HSE06 on r²SCAN geometries gives an O atom (bonded to 2 Ga and 1 Zn at 1.84 to 2.02 Å) in a-InGaZnO (In:Ga:Zn = 3:1:2) (sample 6, generated by quenching, no defect introduced) (remark: such values missed their lab check; a learned potential made the glass) a ¹⁷O quadrupolar coupling constant C_Q of -3.07 MHz.

r²SCAN predicts that an O atom (bonded to 3 In and 1 Ga; 3.94 Å from the defect) at interstitial H (charge +1; as a hydroxyl; nearest metals Ga at 2.3 Å, In at 2.5 Å, In at 2.8 Å, In at 3.1 Å and Zn at 3.2 Å) in InGaZnO₄ (amorphous, quench rate = 3 K/ps) (remark: such values missed their lab check; a learned potential made the glass) has a ¹⁷O quadrupolar coupling constant C_Q of 2.85 MHz and an EFG asymmetry parameter η of 0.48.